At the rev-vdW-DF2 level, Ta_3/Si(100)-p(2×2), clean, asymmetric dimers (most stable configuration found, no reaction with the surface) (remark: the same calculation in r2SCAN+rVV10 missed its lab check; an atom lies within the surface; rests on an intact structure that is metastable against reacting with the surface; the flat form isn't level) shows an energy per metal atom referenced to the bulk phase of the metal of 1.41 eV and an Eb/n relative to isolated gas-phase atoms (positive = bound) of 6.85 eV.